Sm2Pd5Cu5 in Pmmm, (013) surface by r²SCAN => surface energy 1.6 J/m2
triclinic FeIn8P7F48(110) surface in P1, #1 by r²SCAN => surface energy 0.1 J/m2
cubic InRh15Y16(110) surface in Fm-3m, #225 by r²SCAN => surface energy 1.3 J/m2
cubic OsReNb2(110) surface in Fm-3m, #225 by r²SCAN => surface energy 2.5 J/m2
tetragonal Ca4Sb2Te(001) surface in I-42d, #122 by r²SCAN+rVV10 => surface energy 0.8 J/m2
orthorhombic Sn3Ti2(010) surface in Cmce, #64 by r²SCAN => surface energy 1.1 J/m2
monoclinic Pd3NiSi4(10-2) surface in P21/m, #11, spin-restricted by r²SCAN => surface energy 1.5 J/m2
monoclinic Ga4La3Ge4(001) surface in P2/m, #10 by r²SCAN+rVV10 => surface energy 1.1 J/m2
rhombohedral Nd5Se4(10-17) surface in R-3m, #166 by r²SCAN (remark: perhaps lowered by a distortion) => surface energy 0.5 J/m2
rhombohedral CuSr2O2Br(0001) surface in R-3m, #166 by r²SCAN+rVV10 (remark: may be polar) => surface energy 1.5 J/m2
tetragonal Ti8Si(110) surface in I4/mmm, #139 by r²SCAN => surface energy 1.8 J/m2
tetragonal InCuNi2(110) surface in I4/mmm, #139, spin-restricted by r²SCAN => surface energy 1.7 J/m2
α-Sc(20-21) surface by r²SCAN+rVV10 => surface energy 1.4 J/m2
orthorhombic Al2Cu4Ti3(001) surface in Cmcm, #63 by r²SCAN => surface energy 1.9 J/m2
Sr5Ga2As6 in Pbam, (120) surface by r²SCAN => surface energy 0.8 J/m2
Nb7InGa24 in P4/mmm, (110) surface by r²SCAN => surface energy 1.0 J/m2
Sr8Al7 in P213, (201) surface by r²SCAN => surface energy 0.6 J/m2
Bi24PdTe23Se24 in P1, (001) surface by r²SCAN+rVV10 => surface energy 0.3 J/m2
TlAg16Ga7B8Se32 in I-4, (103) surface by r²SCAN (remark: may be polar) => surface energy 0.5 J/m2
tetragonal CaSr4Ba11O16(110) surface in I4/mmm, #139 by r²SCAN => surface energy 0.9 J/m2
tetragonal SnHgCuAgTe4(213) surface in I-4, #82 by r²SCAN => surface energy 0.3 J/m2
YMg2Cu9 in P63/mmc, (10-12) surface by r²SCAN => surface energy 1.5 J/m2
AgMg2AlS4 in I-42m, (101) surface by r²SCAN (remark: may be polar) => surface energy 0.9 J/m2
orthorhombic La3B2N4(101) surface in Immm, #71 by r²SCAN => surface energy 1.3 J/m2
Sm2Ir2Ga in Immm, (103) surface by r²SCAN => surface energy 1.3 J/m2
rhombohedral Fe2MgCu3O8(11-20) surface in R-3m, #166 by r²SCAN+U+rVV10 => surface energy 1.5 J/m2
rhombohedral Zn5Se4S(11-23) surface in R3m, #160 by r²SCAN => surface energy 0.6 J/m2
chalcopyrite SnZnAs2(103) surface by r²SCAN+rVV10 => surface energy 0.9 J/m2
LaZnSbO in P4/nmm, (103) surface by r²SCAN (remark: may be polar) => surface energy 0.7 J/m2
CdNiFe4O8 in R3m, (11-20) surface by r²SCAN+U => surface energy 1.3 J/m2
tetragonal TiPdPb18O22(112) surface in I4, #79 by r²SCAN+rVV10 (remark: may be polar) => surface energy 0.6 J/m2
ZrTaCo4 in F-43m, (210) surface by r²SCAN => surface energy 2.5 J/m2